First-principles data

## ZrPt3Al2 in P63/mmc, (10-10) surface, ending in PtAl over ZrPt
r2SCAN results
perpendicular relaxation of the outermost platinum atoms away from the slab's central plane: -0.18 angstrom
perpendicular relaxation of the outermost aluminum atoms away from the slab's central plane: -0.09 angstrom

## gray tin (tin), (110) surface, outermost layer a half layer of Sn, subsurface Sn
r2SCAN results
perpendicular relaxation of the outermost tin atoms away from the slab's central plane: -1.61 angstrom

## L21 YCu2In(110), outermost layer YCu2In, subsurface YCu2In
r2SCAN results
perpendicular relaxation of the outermost yttrium atoms away from the slab's central plane: 0.16 angstrom
perpendicular relaxation of the outermost copper atoms away from the slab's central plane: -0.09 angstrom
perpendicular relaxation of the outermost indium atoms away from the slab's central plane: -0.04 angstrom

## RbCuO in I4/mmm, (101) surface, ending in half a plane of Rb over O
r2SCAN results
perpendicular relaxation of the outermost rubidium atoms away from the slab's central plane: -0.07 angstrom

## Ba2Zr6O13(100) in C2/m, no. 12, outermost layer a half layer of O, subsurface Ba
r2SCAN results
perpendicular relaxation of the outermost oxygen atoms away from the slab's central plane: -0.14 angstrom

## C4H14F2N2O10P2U2(100) in P-1, no. 2, outermost layer O, subsurface a half layer of F and H
r2SCAN+rVV10 results
perpendicular relaxation of the outermost oxygen atoms away from the slab's central plane: -0.13 angstrom

## Cd4BeTe5(110) in I-4, no. 82, outermost layer a half layer of Te, subsurface Cd
r2SCAN+rVV10 results
perpendicular relaxation of the outermost tellurium atoms away from the slab's central plane: 0.18 angstrom

## La2Ti2SiO9(11-2) in C2/m, no. 12, outermost layer O, subsurface O and 2 O
r2SCAN results
perpendicular relaxation of the outermost oxygen atoms away from the slab's central plane: -0.16 angstrom